r²SCAN run on diamond cubic Si, (S_Si + S_Si) complex, in the q = +2 charge state (remark: such values missed their lab check; one k-point can split like atoms by about 0.3 eV; the frozen core may make Si's shifts 10 to 20% too large) finished: initial-state Si 2p binding-energy shift from the perfect crystal (mean over 6 atoms 3.1 Å from the defect's centre) = 1.38 eV, initial-state Si 2p binding-energy shift from the perfect crystal (mean over 4 atoms 4.0 Å from the defect's centre) = 0.65 eV, initial-state Si 2p binding-energy shift from the perfect crystal (mean over 6 atoms 5.0 Å from the defect's centre) = 0.44 eV
PBE0-D3(BJ) run on gaseous BBr3 finished: B-Br distance = 1.89 Å
r2SCAN+rVV10 run on Mo_3 adsorbed on NH-for-N substituted TiN(111) (the next N layer fully replaced by NH), most stable flat-lying geometry (remark: an idealized termination) finished: shortest Mo-Mo distance within the cluster = 2.74 Å, shortest distance to a surface N atom = 1.95 Å, net Bader charge on the cluster = 2.28 e, net Hirshfeld spin moment on the cluster = 0.0 μB, adhesion energy against the free cluster frozen in this shape (positive if bound) = 5.82 eV
TASK run on As vacancy near the interface of Al2O3 on cation-terminated In0.5Ga0.5As(001), (2 Ga, 2 In)-coordinated site in In0.5Ga0.5As, d = 1.9 Å from interface 2, lower cation-terminated (001) face in contact with Al2O3 (remark: one site in one model; one charge is only metastable; includes a wider rearrangement of the stack; the defect moves or rebonds away from this site; the same calculation in HSE06 missed its lab check) finished: transition level above valence band of In0.5Ga0.5As (+3/+1) = -0.05 eV, transition level above valence band of In0.5Ga0.5As (+2/+1) = -0.34 eV
PBE0-D3(BJ)//ωB97X-D3(BJ) run on the gas-phase dissociative ionization e⁻ + MoH(CO)2 → MoH(CO) + CO⁺ + 2 e⁻ (remark: not checked against measurements) finished: thermochemical threshold energy at 0 K = 15.88 eV
HSE06 on r2SCAN geometries run on amorphous In-Zn-O with In:Zn = 2:1, O atom (bonded to 3 In; 2.35 Å from the defect) at interstitial H (charge -1; as a hydroxyl; nearest metals Zn at 2.3 Å, Zn at 2.5 Å, In at 2.7 Å, In at 2.9 Å and In at 2.9 Å) (remark: such values missed their lab check; a learned potential made the glass; it may ionize in a larger cell; metals trap two of the electrons, and in HSE06 such forms are almost never as stable as charge +1; includes a lasting rearrangement of the glass) finished: quadrupole coupling C_Q of ¹⁷O = 3.43 MHz
r2SCAN with HSE06 band edges run on low quartz (SiO2), Pt_Si defect finished: zero phonon line (electron capture at charge 0) = 4.07 eV, relaxation energy (electron capture at charge 0) = 1.06 eV, mean phonon energy (electron capture at charge 0) = 89 meV, lower bound on the Huang Rhys factor (electron capture at charge 0) = 11.9, classical barrier to nonradiative capture (electron capture at charge 0) = 2.14 eV, emission width at 300 K (electron capture at charge 0) = 0.75 eV
rev-vdW-DF2 run on BBB* → B2* + B* on Ru(0001) (remark: not checked against measurements) finished: reaction energy (each species adsorbed separately) = 0.38 eV
r2SCAN+rVV10 run on Ce-doped tetragonal ZrO2 (P42/nmc) with 6.25% of the cation sites substituted, lattice-matched to the polar phase's (001) plane under 0% biaxial strain, own minimum-energy orientation, cation disorder from a single Zr30Ce2O64 SQS (remark: not checked against measurements) finished: shortest edge of the pseudocubic cell = 5.088 Å, middle edge of the pseudocubic cell = 5.099 Å, longest edge of the pseudocubic cell = 5.289 Å
dielectric-dependent range-separated hybrid r2SCAN run on V atom occupying the Zr lattice site in an unsupported 1T-ZrSe2 monolayer (remark: a shallow level, mostly set by the cell's size; depends on the cell's size; such values missed their lab check) finished: transition level above valence band (0/-1) = 0.50 eV, transition level below conduction band (0/-1) = 1.33 eV, transition level relative to the vacuum level (0/-1) = -6.00 eV
r2SCAN+rVV10 run on fluorinated bixbyite In2O3(111), F areal density 3.4 × 10¹⁴ cm⁻², reaction In(Me2amd)* + 2 F* → In vacancy + InF2(Me2amd)(g) (Me2amd = N,N'-dimethylacetamidinate) at a top In atom (originally bonded to 3 O and 3 F), surface area of 1.78 nm² per cell (remark: not checked against measurements; a state may be metastable) finished: desorption energy of the etch product = 5.78 eV
TASK on r2SCAN+rVV10 geometries run on (001)-oriented SrMoO3/P4mm-PbTiO3/SrMoO3 heterostructure with SrO-terminated electrodes under short-circuit boundary conditions, tFE = 17 cation layers, TiO2-terminated, cubic perovskite SrMoO3 strained to the FE lattice, sharp interfaces, single domain (remark: the same calculation in r2SCAN+rVV10 missed its lab check; sensitive to the k-mesh; carriers spilled into the film in r2SCAN+rVV10, so barriers and fields reflect a pinned band edge, not the interface; includes any change in the interface's bonding) finished: change in the electron barrier on polarization switching (pointing away from the electrode minus toward it) = 1.31 eV
r2SCAN-D4//ωB97X-D3(BJ) run on gas-phase dissociative ionization e⁻ + HfCl2(NMe2)2 → HfCl2(NMe2) + NMe2⁺ + 2 e⁻ (remark: not checked against measurements; a ground state's spin is unsure; the ion is taken intact, though it has a lower isomer) finished: thermochemical threshold energy at 0 K = 12.54 eV
ωB97M-V/SMD//B3LYP-D4 run on aqueous Si–N cleavage of the Si(NHSiH3)3-NH2 cluster model of SiN_x with water as the reactant and NH3 as the promoter, explicit solvation by 3 further H2O, 1 mol dm⁻³ etchant, by an associative mechanism (remark: this method missed its lab check; ωB97M-V's Si-N barriers are far below those from measured etch rates) finished: Gibbs energy barrier at 25 °C (largest rise from the reactants or any minimum reached first) = 68.4 kJ/mol, log10 of the Eyring rate per bond in s⁻¹ (25 °C, 1 mol/L of etchant) = 0.8, log10 of the second-order Eyring rate constant per bond in L mol⁻¹ s⁻¹ (25 °C, dilute limit) = 0.8
r2SCAN-D4//ωB97X-D3(BJ) run on gas-phase dissociative ionization e⁻ + HfCl3(OSiMe3) → HfCl3⁺ + OSiMe3 + 2 e⁻ (remark: not checked against measurements) finished: thermochemical threshold energy at 0 K = 13.79 eV
r²SCAN run on amorphous In-Ga-O with In:Ga = 1:2, Ga atom (bonded to 4 O; to 5 O without the defect; 2.11 Å from the defect) at an O vacancy (charge +2; the missing O was bonded to 1 In and 2 Ga; nearest metals Ga at 2.1 Å, In at 2.1 Å, Ga at 2.2 Å, Ga at 2.6 Å and Ga at 3.4 Å) (remark: not checked against measurements; a learned potential made the glass; includes a lasting rearrangement of the glass; without the cell's charged background, about 0.2 eV higher per unit of positive charge; with the core hole its sign may differ) finished: initial-state Ga 1s binding-energy shift (relative to its element's mean in the defect-free film) = 0.46 eV, initial-state Ga 1s binding-energy shift (relative to the same atom without the defect) = 0.10 eV
r2SCAN+rVV10 run on a-TiO2 with a surface OH coverage of 4.1 per nm², reaction [C6H6N]* + HfCl4 → Cl* + [C6H6N]HfCl3 at a full inhibitor layer of aniline (bound by aniline + OH* → C6H6N* + H2O; 2.7 per nm²), less one molecule per cell,, A = 1.46 nm² per cell (remark: not checked against measurements; one patch of a glass that a learned potential made) finished: reaction energy (from the separated reactants to the separated products) = 0.41 eV
r²SCAN run on amorphous-phase InGaZnO4, Ga atom (bonded to 4 O; 3.65 Å from the defect) at an O vacancy (charge +2; the missing O was bonded to 2 In and 1 Zn; nearest metals Zn at 2.0 Å, In at 2.1 Å, In at 2.3 Å, Zn at 2.7 Å and Zn at 3.1 Å) (remark: such values missed their lab check; a learned potential made the glass) finished: quadrupole coupling C_Q of ⁷¹Ga = -16.9 MHz, field-gradient asymmetry η = 0.54
ωB97M(2)//PBE0-D3(BJ) run on gas-phase reaction SiH2(NHtBu)2 + NH3 → SiH2(NH2)(NHtBu) + tBuNH2 (remark: not checked against measurements; the barrier from the reactants' complex may be much higher) finished: activation enthalpy at 298 K (one step, from separated reactants) = 114.4 kJ/mol
transition-state theory with Eckart tunneling on r2SCAN-D4//ωB97X-D3(BJ) run on gas-phase reaction Si(CH3)3(NHSi(CH3)3) + Si(NH2)(OSiH3)3 → Si(CH3)3(NHSi(OSiH3)3) + Si(CH3)3(NH2), second reactant: a molecular model of an amino group on oxide; surface modeled: silicon oxynitride (remark: not checked against measurements) finished: log10 of the rate constant in cm³ molecule⁻¹ s⁻¹ (100 °C, high-pressure limit) = -37.0, log10 of the rate constant in cm³ molecule⁻¹ s⁻¹ (200 °C, high-pressure limit) = -33.1, log10 of the rate constant in cm³ molecule⁻¹ s⁻¹ (300 °C, high-pressure limit) = -30.6, log10 of the rate constant in cm³ molecule⁻¹ s⁻¹ (400 °C, high-pressure limit) = -28.8
ωB97M-V//ωB97X-D3(BJ) run on electron-impact ion-pair formation from gas-phase CH2(SiCl3)2 yielding rearranged SiCl3CH2⁺ and the SiCl3⁻ anion, parent molecule: bis(trichlorosilyl)methane (remark: not checked against measurements) finished: thermochemical threshold energy at 0 K = 9.55 eV
G0W0@r2SCAN + r2SCAN relaxation energies run on C (Fd-3m, #227), Cr_i defect (remark: a lower state may be missing; less sure for a partly filled d or f shell; the host's gap may be too narrow; not converged with the cell's size; not checked against measurements) finished: transition level above valence band (+1/0) = 1.53 eV, transition level above valence band (0/-1) = 4.09 eV
B2GP-PLYP-D3(BJ)//ωB97X-D3(BJ) run on loss of Cl⁻ from AsFCl on gas-phase electron attachment to leave neutral AsF (remark: not checked against measurements) finished: thermochemical threshold energy at 0 K = -0.27 eV
ωB97M-V//ωB97X-D3(BJ) run on gas-phase dissociative ionization e⁻ + MoMe → Mo⁺ + CH3 + 2 e⁻ (remark: not checked against measurements) finished: thermochemical threshold energy at 0 K = 8.99 eV
PBE0-D3(BJ)//ωB97X-D3(BJ) run on removal of one fluorine atom from an isolated ClF3 molecule to leave ClF2 (remark: not checked against measurements) finished: bond dissociation energy at 0 K = 1.89 eV
r2SCAN+rVV10 run on NH2/H-terminated AlN(10-10) (one NH2 on each surface Al, one H on each surface N), band of the N-H stretch of weakly hydrogen-bonded NH bonded to three Al (one mode per cell) at the reacting site after the step N-H* + HfCl4 → N-HfCl3* + HCl, in-plane cell area of 0.9 nm² (remark: noisy force constants; the product may have lower forms; rough for a hydrogen-bonded group) finished: anharmonic wavenumber (Morse estimate) = 3167 cm-1
B2GP-PLYP-D3(BJ)//ωB97X-D3(BJ) run on dissociative (e,2e) reaction of gas-phase SiF(NH2)2 leading to neutral Si(NH2)2 and the F⁺ ion (remark: not checked against measurements) finished: thermochemical threshold energy at 0 K = 21.93 eV
HSE06 on r2SCAN+rVV10 geometries run on free-standing HfO2 slab (parent phase: monoclinic P21/c, orientation: (010), cation layers: 6), HCl adsorbed on both faces, 1 per 26 Å² on each (remark: not checked against measurements; sensitive to the arrangement of H; the k-mesh can miss a band edge) finished: electron affinity (from the bulk band edge, mean of both faces) = 3.44 eV
r²SCAN run on amorphous multicomponent oxide with In, Ga and Zn cations in a mole ratio of 1:1:2, In atom (bonded to 6 O; 3.97 Å from the defect) at an O vacancy holding one H (charge +1; as H on metal; the missing O was bonded to 3 In and 1 Zn; nearest metals Zn at 1.9 Å, In at 2.2 Å, In at 2.3 Å, In at 2.7 Å and Zn at 3.6 Å) (remark: such values missed their lab check, which had only other elements; a learned potential made the glass; includes a lasting rearrangement of the glass) finished: quadrupole coupling C_Q of ¹¹⁵In = -136 MHz, field-gradient asymmetry η = 0.50
a collision-limit estimate on CCSD(T)//PBE0-D3(BJ) run on gas-phase reaction TiCl2(NMe2)2 → TiCl(NMe2)2 + Cl (remark: not checked against measurements) finished: log10 of an upper bound on the high-pressure rate constant in s⁻¹ (200 °C) = -32.4, log10 of an upper bound on the high-pressure rate constant in s⁻¹ (300 °C) = -23.8, log10 of an upper bound on the high-pressure rate constant in s⁻¹ (400 °C) = -17.7
PBEsol + defect scattering theory run on tungsten silicide WSi2 (I4/mmm, #139), V_W defect (remark: not checked against measurements; only the initial slope, as a whole at.% may add far less) finished: residual resistivity in the dilute limit (averaged over directions) = 71.9 μΩ cm per at.%
ωB97X-D3(BJ) run on gaseous BH(NMe2)⁻, singlet, anion of: (dimethylamido)hydridoboron (remark: the ion is at best metastable) finished: B-H distance (center to ligand) = 1.244 Å, B-N distance = 1.436 Å, H-B-N angle = 106 degrees